Within r2SCAN, the 119Sn Mössbauer effect in DyCoSn in Pnma, No. 62 is found to have an isomeric shift of Sn referred to CaSnO₃ or SnO₂ of 1.62 mm/s, a ΔE_Q(Sn) of -0.47 mm/s, a V_zz(Sn) of 5.30 ×10²¹ V/m² and an asymmetry parameter of the electric field gradient at Sn of 0.61.
K₂Mn₃F₈ in C2/m, No. 12 was studied in r2SCAN+U, where its V/N equals 16.6 A^3/atom.
YbYAl₆(BO₃)₈ in R32, No. 155 was studied in r2SCAN, where its energy above hull (E_hull) equals 0.0 meV per atom, its crystal binding energy relative to isolated atoms equals 6.68 eV/atom, its ρ equals 4.14 g/cc and its formation energy per atom including spin-orbit coupling equals -3.052 eV/atom.
In4Cl3F in Pmn21 was studied in r2SCAN+rVV10, where its number of 2p electrons per fluorine atom in filled states equals 5.6 and its barycentre of the filled part of the F 2p band referenced to the valence band edge E_v equals -5.61 eV.
NbSeS in P-6m2 was studied in r2SCAN+rVV10, where its bare conduction-electron plasma energy E_p equals 1.76 eV, its minimum Drude plasma frequency over polarization directions equals 1.41 eV, its lowest-energy plasmon equals 0.52 eV, its photon-energy span of the clear window above the plasmon equals 0.36 eV, its solar energy absorption of an opaque layer equals 67 % and its visible light transmittance of a 10 nm film equals 49 %.
Within r2SCAN, Ni₁₂Al₃Si in P4/mmm, No. 123 is found to have a number of 3d electrons per nickel atom in filled states of 8.9, a centroid of the occupied Ni 3d PDOS (E_F = 0) of -2.11 eV, a number of 3p electrons per aluminum atom in filled states of 2.4, a centroid of the occupied Al 3p PDOS (E_F = 0) of -4.38 eV, a number of 3p electrons per silicon atom in filled states of 3.0 and a centroid of the occupied Si 3p PDOS (E_F = 0) of -5.12 eV.
Within r2SCAN, AgAu₇Ga₂ in I4/mmm, No. 139 is found to have a computed band gap including spin-orbit coupling of 0.00 eV.
Zr2Co in I4/mcm was studied in r2SCAN, where its hyperbolic bandwidth equals 0.00 eV and its mean interband ε″ (800–2500 nm) equals 54.
Within r2SCAN+rVV10 shifted to the HSE06 gap, C₈H₁₀O₄ in P1̄, No. 2 is found to have a static refractive index n(0) of 1.79, a high-frequency dielectric constant ε_∞ of 3.20, a n(589 nm) of 1.89, a zero-frequency electronic birefringence Δn(0) of 0.660, a birefringence Δn at 589 nm of 0.873 and a photon energy hν at the 1 per micron onset of direct absorption of 3.36 eV.
Cd₂ZnAsI₃ in Pm, No. 6 was studied in r2SCAN+rVV10 shifted to the HSE06 gap, where its static refractive index n(0) equals 2.33, its high-frequency dielectric constant ε_∞ equals 5.42, its n(589 nm) equals 2.56, its zero-frequency electronic birefringence Δn(0) equals 0.029, its birefringence Δn at 589 nm equals 0.108 and its photon energy hν at the 1 per micron onset of direct absorption equals 1.99 eV.
Within r2SCAN, Sr2RhCuZn6 in Fm-3m is found to have a real part of the relative permittivity at 633 nm of 2.4 and an imaginary part of the dielectric function at 633 nm of 14.
Within r2SCAN, Fe2Pt9In in P4/mmm is found to have a number of 3d electrons per iron atom in filled states of 6.3, a centroid of the occupied Fe 3d PDOS (E_F = 0) of -4.18 eV, a number of 5d electrons per platinum atom in filled states of 9.0, a centroid of the occupied Pt 5d PDOS (E_F = 0) of -3.48 eV, a number of 5s electrons per indium atom in filled states of 1.2 and a centroid of the occupied In 5s PDOS (E_F = 0) of -6.47 eV.